{"compound": "Ba4Cr2US9 (10-10) surface", "space_group": "P321, #150", "system": "top layer S, then half a plane of S and Ba, from the bulk band edges", "method": "r2SCAN+rVV10", "ionization potential (IP) [eV]": 5.28}
{"compound": "HfGeO4", "space_group": "I41/a", "system": "(101) surface, ending in O over Ge, from the bulk band edges", "method": "HSE06", "ionization potential (IP) [eV]": 9.08}
{"compound": "potassium perrhenate (KReO4)", "space_group": "I41/a, #88", "system": "(101) surface plane, top layer K, then O, from the bulk band edges", "method": "HSE06", "ionization potential (IP) [eV]": 7.75}
{"compound": "Ba2Al2S5 (110) surface", "space_group": "C2/c, #15", "system": "top layer BaAl, then 2 S, from the bulk band edges", "method": "r2SCAN+rVV10", "ionization potential (IP) [eV]": 4.74}
{"compound": "tetragonal tungsten trioxide (001) surface", "space_group": "P4/nmm, #129", "system": "top layer half a plane of O, then W, from the bulk band edges", "method": "HSE06", "ionization potential (IP) [eV]": 8.59}
{"compound": "C8H16FeN4Na2O4S2 (10-1) surface", "space_group": "P21/c, #14", "system": "top layer 2 H (out of 3 H), then CH, half a plane of H6O4N2, S, CN, C2H, 3 H, Na2Fe, H (out of 3 H) and CH, from the bulk band edges", "method": "r2SCAN+rVV10", "ionization potential (IP) [eV]": 5.20}
{"compound": "LiB13C2", "space_group": "Imma", "system": "(010) surface, ending in half a plane of LiB over B, from the bulk band edges", "method": "r2SCAN", "ionization potential (IP) [eV]": 5.14}
{"compound": "Sr4As2Te", "space_group": "Fd-3m", "system": "(100) surface, ending in half a plane of Te over 2 Sr, from the bulk band edges", "method": "r2SCAN+rVV10", "ionization potential (IP) [eV]": 3.95}
{"compound": "Y3ScO6 (14-50) surface", "space_group": "R-3, #148", "system": "top layer O, then Y3O5, from the bulk band edges", "method": "r2SCAN", "ionization potential (IP) [eV]": 5.23}
{"compound": "Cu2Ga2Se3S (110) surface", "space_group": "C2, #5", "system": "top layer Se, then Ga, from the bulk band edges", "method": "HSE06", "ionization potential (IP) [eV]": 5.68}
{"compound": "La3YO6 (110) surface", "space_group": "Ia-3, #206", "system": "top layer LaO3, then 2 La, from the bulk band edges", "method": "r2SCAN", "ionization potential (IP) [eV]": 4.07}
{"compound": "Zn4P6ON12 (100) surface", "space_group": "I-43m, #217", "system": "top layer half a plane of P, then 2 Zn, from the bulk band edges", "method": "HSE06", "ionization potential (IP) [eV]": 7.32}